Within HSE06, on the structure from r2SCAN, of the electrons alone, at long wavelengths, Gd$_{2}$Ni$_{2}$O$_{7}$ [Fd$\bar{3}$m] is found to have a HSE06 birefringence of 0.000 and a HSE06 refractive index of 3.025. ordered Sn$_{0.5}$Si$_{0.5}$ [P6$_{3}$mc] was studied in HSE06, on the structure from r2SCAN+rVV10, of the electrons alone, at long wavelengths, where its HSE06 birefringence equals 0.119 and its HSE06 refractive index equals 3.608.